triclinic Hf2Pt4Se8Te3S in P1, No. 1 was studied in rev-vdW-DF2 (remark: doubtful: the cell and its end members may not have kept one structure), where its energy of mixing from HfPt2Se4Te2 and HfPt2Se4S2 in the Cm structure equals 25.86 meV/atom.